First-principles data

Compound & Symmetry & Theory & Result \\
\hline
AlIn$_{2}$N$_{3}$ & P6$_{3}$mc, hexagonal & MACE-MPA-0 (machine-learned potential) & formation energy per atom -0.37 eV/atom \\
beta-LiAg & Pm-3m, cubic & PBE & K$_{0}$ 43 GPa \\